DFT results

## MgGeSe3 [Pnma, orthorhombic]
DFT-r2SCAN results
energy of formation: -0.50 eV/atom

## Bi4As2Te3 [P-3m1]
SevenNet-l3i5+D3(BJ) (machine-learned potential) results
energy of formation: -0.13 eV/atom

## Y2BiN2 [I4/mmm]
DFT-PBEsol results
energy of formation: -0.87 eV/atom

## W5Ge [Cmmm, orthorhombic]
BEEF-vdW results
energy of formation: 0.22 eV/atom

## Be2Cd3SSe4 [Imm2, orthorhombic]
DFT-PBEsol results
energy of formation: -0.62 eV/atom

## Ga2SbPAs2 [Imm2, orthorhombic]
DFT-r2SCAN results
energy of formation: -0.07 eV/atom

## Ba4CuAgSi6 [Fmm2]
DFT-PBEsol results
energy of formation: -0.48 eV/atom

## Ta4ReS10 [Cm, monoclinic]
r²SCAN+rVV10 results
energy of formation: -1.20 eV/atom

## Ba2Cu3O5 [Cmmm, orthorhombic]
DFT-r2SCAN results
energy of formation: -1.63 eV/atom

## SmRhP [I4_1md, tetragonal]
PET-OMat-S (machine-learned potential) results
energy of formation: -1.25 eV/atom

## InSnS3 [C2/m, monoclinic]
r²SCAN+D3(BJ) results
energy of formation: -0.58 eV/atom

## PtV2S6 [C2/m, monoclinic]
HSE06+D3(BJ) results
remark: doubtful: it includes the strain energy of another functional's geometry
energy of formation: -0.83 eV/atom